compound	space group	system	functional	result
triclinic PbMg₂CdTeSSe₂	P1	-	r2SCAN+rVV10	CBM effective mass 0.32 m_e
TiSnTaSe6	P3m1	+2% biaxial strain in the (10-10) plane, other dimensions held	r2SCAN+D3(BJ)	mean distance to the closest neighbouring atom 2.615 angstrom; minimum distance from Ta to its nearest neighbors 2.619 angstrom; longest Ta–neighbour distance in the first coordination sphere 2.632 angstrom
monoclinic PbHg₃TeSe₃	Cm	at the lattice parameters of CdHg₃TeSe₃	DFT-HSE06	computed bandgap energy 1.4 eV
Ag2LiAsSe4	I-4	-	r2SCAN+D3(BJ)	enthalpy of formation -0.3 eV atom⁻¹
Ga4Al4TeSe7	P3m1	+2% uniaxial strain along [11-20]	r2SCAN+D3(BJ)	average volume per atom 26 Å³ per atom
YCuSnSe2S	Cc	-1.2% biaxial strain in the (100) plane	DFT-r2SCAN	longest Cu–neighbour distance in the first coordination sphere 2.648 angstrom; strain perpendicular to the (100) plane 0.667 %
trigonal NbW₃CN₃	P3m1	-	DFT-PBEsol	average volume per atom 10 Å³ per atom
tetragonal Ca-Ag-Ga compound Ca₃Ag₂Ga	P4/mmm	-	DFT-r2SCAN	enthalpy of formation -0.4 eV atom⁻¹